First-principles data

* gas-phase reaction IrF(NH2)⁻ → IrF + NH2⁻: ωB97M-V//ωB97X-D3(BJ) (remark: not checked against measurements; includes a large, rough spin-orbit shift) dissociation energy at 0 K 4.85 eV
* NH2⁻ formation from gaseous SiF(NH2) by electron-induced ion-pair dissociation, leaving SiF⁺: ωB97M-V//ωB97X-D3(BJ) (remark: not checked against measurements) thermochemical threshold energy at 0 K 11.19 eV